Calculated properties

Crystal  Space group  System  Theory  Remark  Work function φ [eV]
Au₂Ag₈Zn  -  (001) slab, ≈12-Å-thick layer, indices in the ordered crystal's lattice basis  hybrid DFT (HSE06)  -  4.19
IrCo₂Pt  R3̄m  (112̄0) surface, film thickness 4.0 Å  SOGGA  -  4.76
Pd5Al6  C2/m  (010) surface, 12.6 Å film  hybrid DFT (HSE06)  -  4.67
BaSi₂  P6/mmm  (101̄1) surface, film thickness 8.7 Å  r2SCAN+SOC  -  3.05
CaAuAl  P6̄2m  (101̄0) surface, film thickness 6.2 Å  SOGGA  -  2.75
CaPtP  P-6m2  (11-20) surface, 16.1 Å film  DFT (PBEsol)  -  3.98
La₂PtAs₂  P6₃/mmc  (101̄0) surface, film thickness 15.0 Å  GAM  -  3.03
MgRuGa  I4mm  (110) surface, film thickness 6.7 Å  DFT (LDA)  -  4.42
PtNi3Si4  P21/m  (010) surface, 6.8 Å film  DFT (r2SCAN)  -  4.80
ordered NbW₀.₈Mo₀.₂  P4/mmm  (110) surface, film thickness 4.5 Å  DFT (r2SCAN)  -  4.49
Y₃C₂  R3̄m  (112̄0) surface, film thickness 7.2 Å  DFT (PBEsol)  -  2.51
CaZn3Ge2  C2/m  (001) surface, 13.5 Å film  DFT (r2SCAN)  -  2.96
half-Heusler YbPtSb  -  (110) surface, film thickness 11.5 Å  hybrid DFT (HSE06)  -  3.69
Ta₄WSe₁₀  -  Sb(Ta) (site 4 of 4) in a sheet, 1 in every 8 substituted  HISS  -  5.61
CoNiCu₄  P3m1  (112̄0) surface, film thickness 6.2 Å  hybrid DFT (HSE06)  -  4.24
Ba₅O₄  I4/m  (101) surface, film thickness 9.3 Å  hybrid DFT (HSE06)  -  2.40
NbSi  P213  (001) surface, 5.0 Å film  DFT (r2SCAN)  -  3.86
Hf₂Rh₂In  P4/mbm  (100) surface, film thickness 11.3 Å  DFT (PBEsol)  -  3.79
PdNiGe₂  P2₁/m  (010) surface, film thickness 5.3 Å  HISS  -  4.52
Bi₂AsTe  R3̄m  (101̄0) surface, film thickness 6.5 Å  r2SCAN+SOC  -  4.51
MgLa₃Al₂  P3̄m1  (112̄0) surface, film thickness 8.0 Å  r2SCAN+D4  -  3.26
Ni₂AuIn₂  P4/mbm  (100) surface, film thickness 13.7 Å  r2SCAN+rVV10  -  4.34
Fe₂Co  P6̄m2  (112̄0) surface, film thickness 3.6 Å  HSEsol  doubtful: the cells may differ in a second way, such as a distortion that only some of them made, so their differences needn't come from the stated change  3.61
CuFeSb  -  (100) slab, roughly 8 Å in thickness, outermost Cu sites occupied by Ag  hybrid DFT (HSE06)  doubtful  4.53